* β-phase ZrF4(100) with a single added ZrF4 unit, reaction Zr(NMe3)* + NMe3(g) → Zr(NMe3)2* at the added Zr atom (originally bonded to 6 F), 1.54 nm² cell: RPBE//r2SCAN+rVV10 (remark: not checked against measurements) reaction energy of the ligand's uptake 0.01 eV
* F-terminated m-HfO2(-111) (18.3 F nm⁻²), reaction Hf(NH2)* + F* + NH3(g) → Hf(NH2)2* + HF(g) at a top Hf atom (originally bonded to 6 F; already out on the surface, 6.3 Å from its lattice site), in a rebuilt form of the surface, 1.31 nm² cell: ωB97M-V//r2SCAN+rVV10 (remark: not checked against measurements; the surface has many rebuilt forms, and lower ones may exist; the surface is metastable, as it has a lower form) reaction energy of the ligand's uptake 0.74 eV